{"formula": "β-silicon carbide", "case": "Mn_{Si} defect", "xc": "HSE06", "nearest-neighbor Mn-C distance (charge state +1) [Å]": 1.91, "off-centre displacement of the Mn atom at charge +1 [Å]": 0.01, "nearest-neighbor Mn-C distance (charge state 0) [Å]": 1.96, "off-centre displacement of the Mn atom at charge 0 [Å]": 0.01, "nearest-neighbor Mn-C distance (charge state -1) [Å]": 2.00, "off-centre displacement of the Mn atom at charge -1 [Å]": 0.00}